Calculations on Ru2B3 (space group P63/mmc) with SOGGA11 yield a DOS within ~0.4 eV of EF of 0.206 states/eV per atom. Calculations on orthorhombic CaNi3Ag2 (space group Cmmm) with BEEF-vdW yield a DOS within ~0.4 eV of EF of 1.054 states/eV per atom. With DFT-PBEsol, we obtain for Sn on the Ga site in tetragonal PdGaAl (space group I4mm) (1 out of 9) a substitution energy E_sub of 0.89 eV. With DFT (LDA), we obtain for the (0 1 0) surface plane of triclinic MnIr2Ni6 (space group P-1) (8.5 Å slab) (remark: not the ground state) a net spin moment of 0.51 μ_B/atom.